| crystal | system | functional | remark | result |
|---|---|---|---|---|
| Mo2Cl10 crystal | molecular crystal, space group P-1, 1 formula unit per primitive cell | rev-vdW-DF2 | this method missed its lab check on differences between like compounds; melting and decomposition are ignored; the crystal has an imaginary mode; the crystal's vibrations may need more k-points; the crystal's electronic state is unsure; this functional's sublimation energies depend on the pseudopotentials | log10(p_vap/Pa) at 25 °C -2.0; log10(p_vap/Pa) at 75 °C 0.5; log10(p_vap/Pa) at 125 °C 2.3; log10(p_vap/Pa) at 175 °C 3.6; T_sub at a vapor pressure of 1 Torr 394 K |
| solid W(dmamp)2(NtBu)2 | molecular crystal, space group P-1, 2 formula units per primitive cell | PBE0-D4//rev-vdW-DF2 | the same calculation in rev-vdW-DF2 missed its lab check on differences between like compounds; melting and decomposition are ignored; this method overstates metal-organics' vapor pressures, on average over tenfold | log10(p_vap/Pa) at 25 °C 0.1; log10(p_vap/Pa) at 100 °C 3.7; log10(p_vap/Pa) at 150 °C 5.4; log10(p_vap/Pa) at 200 °C 6.7; T_sub at a vapor pressure of 1 Torr 336 K |